Calculations on gaseous BCl3⁺ (doublet, cation of: boron trichloride) with ωB97X-D3(BJ) yield a harmonic vibrational wavenumber (mode 1 of 6, in increasing order) of 230 1/cm, a harmonic vibrational wavenumber (mode 2 of 6, in increasing order) of 241 1/cm, a harmonic vibrational wavenumber (mode 3 of 6, in increasing order) of 384 1/cm, a harmonic vibrational wavenumber (mode 4 of 6, in increasing order) of 489 1/cm, a harmonic vibrational wavenumber (mode 5 of 6, in increasing order) of 680 1/cm and a harmonic vibrational wavenumber (mode 6 of 6, in increasing order) of 1173 1/cm.
With PBEsol at r2SCAN's lattice, we obtain for an O–Ti defect pair (O_i–Ti_Si) in 4H-SiC (4H polytype, charge 0, Cs symmetry, local vibrational mode: the highest of 2, an asymmetric C-O-Si stretch) (remark: the structure may be metastable in r2SCAN) a harmonic wavenumber ν̃ of 1218 1/cm.
Calculations on H at an interstitial site in molybdenite (MoS2) (space group P63/mmc) (2H polytype, at the measured lattice, charge 0, Cs symmetry, local vibrational mode: the 3rd highest of 3, a bend or wag of H across its bond to S) with RPBE yield a harmonic wavenumber ν̃ of 475 1/cm.
Calculations on the band of the scissor of BH2 bonded to Ge and Si (one mode per cell) at the reacting site after the step B2H6(g) → BH3* + BH3(g) (at the two atoms of one dimer (bare Si and bare Ge)) on otherwise H-covered Si(001)-2×1 (2.4 nm² cell) with rev-vdW-DF2 (remark: the product may have lower forms) yield a band position (harmonic approximation) of 1034 1/cm.
Calculations on a N–C defect pair (N_O–C_Si) in low quartz (SiO2) (charge 0, C1 symmetry, local vibrational mode: the highest of 4, in a phonon gap) with PBEsol at r2SCAN's lattice (remark: its lab check passed, but had no case like this) yield a harmonic wavenumber ν̃ of 972 1/cm.
Calculations on a vacancy of O next to interstitial H in HfZrO4 (space group Pc) (polar orthorhombic phase, Hf and Zr in alternate (001) planes, charge -2, at a 3-fold site of O, C1 symmetry, local vibrational mode: the 2nd highest of 2) with PBEsol at r2SCAN's lattice yield a harmonic wavenumber ν̃ of 1131 1/cm.
With r²SCAN, we obtain for a H–vacancy defect pair (H_i–Vac_O) in cuprite Cu2O (charge +1, D2d but nearly Td symmetry, local vibrational mode: the 2nd highest of 2) (remark: the H fills the vacancy) a harmonic wavenumber ν̃ of 1238 1/cm, a harmonic vibrational frequency (72-site supercell, single k-point) of 1245 1/cm and a harmonic wavenumber with deuterium substituted for the hydrogen atom of the defect of 883 1/cm.
Calculations on gaseous Ge(O)H⁺ (singlet, rearranged, cation of: hydridooxogermanium) with ωB97X-D3(BJ) yield a harmonic vibrational wavenumber (mode 1 of 4, in increasing order) of 181 1/cm, a harmonic vibrational wavenumber (mode 2 of 4, in increasing order) of 190 1/cm, a harmonic vibrational wavenumber (mode 3 of 4, in increasing order) of 912 1/cm and a harmonic vibrational wavenumber (mode 4 of 4, in increasing order) of 3855 1/cm.
Calculations on gaseous PHF2⁺ (doublet, cation of: difluorophosphine) with ωB97X-D3(BJ) yield a harmonic vibrational wavenumber (mode 1 of 6, in increasing order) of 363 1/cm, a harmonic vibrational wavenumber (mode 2 of 6, in increasing order) of 822 1/cm, a harmonic vibrational wavenumber (mode 3 of 6, in increasing order) of 864 1/cm, a harmonic vibrational wavenumber (mode 4 of 6, in increasing order) of 1002 1/cm, a harmonic vibrational wavenumber (mode 5 of 6, in increasing order) of 1098 1/cm and a harmonic vibrational wavenumber (mode 6 of 6, in increasing order) of 2366 1/cm.
Calculations on Zr on Al's site next to interstitial H in alpha-Al2O3 (space group R-3c) (charge -1, C3 symmetry, local vibrational mode: the 2nd highest of 2, 2-fold degenerate) with r²SCAN yield a harmonic wavenumber ν̃ of 1201 1/cm, a harmonic frequency from the reduced set of displacements used to compare functionals of 1209 1/cm and a harmonic wavenumber with deuterium substituted for the hydrogen atom of the defect of 890 1/cm.
Calculations on the band of the Ge-O stretch of O bonded to Ge and Hf (mixed with the Hf-O stretch of O bonded to Ge and Hf; motion of the slab's own bonds; the lower in wavenumber of 2 such; one mode per cell) at the reacting site after the step O-H* + Hf(NMe2)4 → O-Hf(NMe2)3* + HNMe2 on (OH + H)/Ge(100)-(2×1) with one pair on every dimer and all pairs oriented alike along the row (computational cell 1.3 nm² in area) with r2SCAN+rVV10 (remark: the product may have lower forms) yield a band position (harmonic approximation) of 335 1/cm and an ω_harm (D in place of H) of 333 1/cm.
With HSE06 at r2SCAN's lattice, we obtain for B on Mg's site next to a vacancy of O in MgO (space group Fm-3m) (charge +3, Cs symmetry, local vibrational mode: the 3rd highest of 4, mostly of atoms other than the defect's B) (remark: its lab check passed, but had no case like this) a harmonic wavenumber ν̃ of 885 1/cm.
With GGA-PBEsol, we obtain for the band of the rock of NH2 bonded to Si (the higher in wavenumber of 2 such; 5 modes per cell) at the reacting site after the step N-MoF5* + N2H4 → N-MoF4(NHNH2)* + HF (earlier: MoF6 binds at N-H and loses F as HF; one surface proton had also moved) on β-Si3N4(0001) with 6.0 NH2 and 6.0 NH per nm² (1.5 nm² cell) (remark: such values missed their lab check in r2SCAN+rVV10; the product may have lower forms; less sure, as it couples to atoms that were held) an ω_harm (intensity-weighted mean) of 851 1/cm.
Calculations on a Mg–C defect pair (Mg_Hf–C_O) in m-HfO2 (charge +2, at a 3-fold site of O, C1 symmetry, local vibrational mode: the highest of 3, mainly a stretch of O-C) with PBEsol at r2SCAN's lattice (remark: its lab check passed, but had no case like this) yield a harmonic wavenumber ν̃ of 1252 1/cm.
With r²SCAN, we obtain for H at an interstitial site in wurtzite BeO (charge -1, C3v symmetry, local vibrational mode: the highest of 2, 2-fold degenerate) a harmonic wavenumber ν̃ of 2070 1/cm, a harmonic frequency from the reduced set of displacements used to compare functionals of 2072 1/cm and a harmonic wavenumber with deuterium substituted for the hydrogen atom of the defect of 1489 1/cm.
Calculations on the band of the scissor of NH2 bonded to Al (mixed with the scissor of NH2 bonded to Al and Mo; 5 modes per cell) at the reacting site after the step N-H* + MoO2Cl2 → N-MoO2Cl* + HCl on (NH2 + H)/AlN(10-10) at full coverage (one NH2 atop each surface Al, one H atop each surface N) (computational cell 0.9 nm² in area) with rev-vdW-DF2 (remark: the product may have lower forms) yield an ω_harm (intensity-weighted mean) of 1529 1/cm.
Calculations on the band of the rock of CH3 bonded to Ru and Si (the 2nd highest in wavenumber of 3 such; one mode per cell) at the reacting site before the step Cl* + SiMe3* → SiMe3Cl (earlier: SiMe3Cl dissociates at its bond to Cl) on clean Ru(0001) (computational cell 1.0 nm² in area) with rev-vdW-DF2 (remark: such values missed their lab check in r2SCAN+rVV10) yield a band position (harmonic approximation) of 754 1/cm.
With r²SCAN, we obtain for a H–vacancy defect pair (H_i–Vac_O) in sinoite (Si2N2O) (charge +1, Cs symmetry, local vibrational mode: the highest of 2) (remark: the H fills the vacancy; rough, as the stretch pulls hard on its neighbours) a harmonic wavenumber ν̃ of 1542 1/cm.
Calculations on Si on Ga's site next to a vacancy of In in InGaZnO4 (space group P2/m) (Ga and Zn ordered in rows, charge -2, C1 symmetry, local vibrational mode: the 2nd highest of 4, mainly a stretch of O-Si) with RPBE at r2SCAN's lattice (remark: its lab check passed, but had no case like this) yield a harmonic wavenumber ν̃ of 873 1/cm.